Computed values

When SrPt3Si2 in P6_3/mmc is calculated with SevenNet-0 (machine-learned potential), the formation energy from the elements is -0.89 eV per atom.
When Ge substituting for Ga in YGaAl2N4 in Pm (1 in 4) is calculated with r2SCAN+rVV10, the energy of substitution is 2.20 eV.
When substitutional Ni on the Cu site (Ni(Cu)) in SrAuCuSi2 in I-4m2 (1 in every 5 substituted) is calculated with rev-vdW-DF2, the electronic DOS in a window of about ±0.4 eV centered on the Fermi energy is 0.374 states/eV per atom.
When orthorhombic RuB2 is calculated with LAK (remark: doubtful: the average over energy may be far from the value at the Fermi level itself, and can even change the other way), the electronic DOS in a window of about ±0.4 eV centered on the Fermi energy is 0.221 states/eV per atom.